Calculated properties

compound	space group	method	result
TiV3O9 (010) surface	Cc, #9	r2SCAN+U	adsorption energy of H2O on a metal or metalloid ion -1.18 eV; adsorption energy of NH3 on a metal or metalloid ion -1.61 eV; adsorption energy of H2O on a metal or metalloid ion less that of NH3 0.44 eV
Ag7Al	P4/mmm, #123	r2SCAN meta-GGA	bulk modulus 107 GPa